{"formula": "InGaZnO4 in a low-density amorphous state at 5.24 g/cm³", "case": "In atom (bonded to 5 O; 2.67 Å from the defect) at interstitial H (charge +1; as a hydroxyl; nearest metals Zn at 2.4 Å, In at 2.5 Å, In at 2.7 Å, In at 2.7 Å and Zn at 3.6 Å)", "xc": "r2SCAN", "remark": "not checked against measurements; a learned potential made the glass; without the cell's charged background, about 0.2 eV higher per unit of positive charge; with the core hole its sign may differ", "initial-state ΔBE(In 1s) vs. the In mean in the defect-free film [eV]": -0.26, "initial-state In 1s core-level binding energy shift relative to the same atom in the defect-free structure [eV]": 0.35}